{"formula": "rutile (titanium(IV) oxide)", "case": "(110) surface, thickness t = 13.0 Å", "xc": "Buckingham (force field)", "surface formation energy [J m⁻²]": 1.8, "experiment": "TiO2 (rutile, P42/mnm): mean surface energy = 2.2 J/m² (surface enthalpy)"}
{"formula": "Zr₃C₂", "sg": "R3̄c", "case": "(0001) surface, thickness t = 10.7 Å", "xc": "DFT-PBEsol", "mean nearest-neighbour (NN) spacing [Å]": 2.250, "slab thickness between the outermost nuclei [Å]": 7.795, "minimum interatomic distance [Å]": 2.198}
{"formula": "Li₃AlGa₂S₃Se₃", "sg": "Cm", "case": "(010) surface, thickness t = 16.5 Å", "xc": "HSE06@PBE", "VBM depth below vacuum [eV]": 6.0}
{"formula": "zinc-blende TiC", "sg": "F-43m", "case": "(110) surface, 14.9 Å film", "xc": "DFT-PBEsol", "surface formation energy [J m⁻²]": 2.1, "experiment": "TiC (Fm-3m): mean surface energy = 1.19 J/m² (face)"}